First-principles data

r²SCAN predicts that the Sr-Al-Sn compound Sr₃Al₂Sn₂ (space group Immm, #71) has a lightness in the CIE L*a*b* color space of 73, a CIE a* of 0.00, a CIELAB b* (+ yellow, − blue) of -2 and a CIELAB chroma of 2.
r²SCAN predicts that Sc5Mg2Ni2Au (space group P4/mbm) has a lightness in the CIE L*a*b* color space of 76, a CIE a* of 2, a CIELAB b* (+ yellow, − blue) of -1 and a CIELAB chroma of 2.
r²SCAN gives SrAuAs (strontium gold arsenide) (space group P6₃/mmc, #194) a lightness in the CIE L*a*b* color space of 74, a CIE a* of -5, a CIELAB b* (+ yellow, − blue) of 2 and a CIELAB chroma of 5.
r²SCAN predicts that Mo₂Fe₃Ge (molybdenum iron germanide) (space group R3̄m, #166) has a lightness in the CIE L*a*b* color space of 80, a CIE a* of 0.00, a CIELAB b* (+ yellow, − blue) of 1 and a CIELAB chroma of 1.